DFT results

According to DFT-r2SCAN, NaAlS2 (I-42d, no. 122) has an incompressibility of 39 GPa.

At the DFT-HSE06 level, Na2PdO2 (Immm) shows a calculated Eg^dir of 3.76 eV.

At the r2SCAN+rVV10 level, MgPd2 (Cmcm, no. 63) shows a ħω_p,a of 5.47 eV, a plasma frequency along the b axis of 5.03 eV, a plasma energy along the c direction of 4.63 eV and a plasma frequency maximized over polarization directions of 5.47 eV.

At the DFT-r2SCAN level, V2Mn3Al (Cmmm, no. 65) shows a density ρ of 5.94 g cm⁻³, a formation energy ΔEcp relative to the most competing phases of 3 meV per atom, a cohesive energy of the solid of 4.08 eV per atom and a Fermi-level density of states of 0.31 per eV per atom.

At the HSE06, on the structure from r2SCAN+rVV10, of the electrons alone, at long wavelengths level, AlSb (F-43m, no. 216) shows a HSE06-calculated refractive-index anisotropy Δn of 0.000 and a n (HSE06) of 3.154. As measured, AlSb (F-43m) has a refractive index of 3.4 (zincblende, 300 K).

According to r2SCAN+rVV10, ordered Mg0.75Hg0.25O (Pmn21, no. 31) has an enthalpy of formation of -2.2 eV per atom.

According to DFT-PBEsol, Hf3C2O (C2/m, no. 12) has a density ρ of 13.19 g cm⁻³, a formation energy ΔEcp relative to the most competing phases of 22 meV per atom and a Fermi-level density of states of 0.25 per eV per atom.

At the HSE06+D3 level, Sm2S3 (Pnma, no. 62) shows a density ρ of 6.06 g cm⁻³ and a formation energy ΔEcp relative to the most competing phases of -80 meV per atom. Experiment gives it a density of 5.87 g/cm³ (type A).